DFT results

Formula	Space group	Case	Method	Calculated electronic band gap [eV]
Y$_{4}$AsTe$_{3}$	I4/mmm, No. 139	(100)-oriented surface, 12.0 Å slab	HSE06	0.00
PtPdNi$_{2}$	R-3m, No. 166	-	HSE06	0.00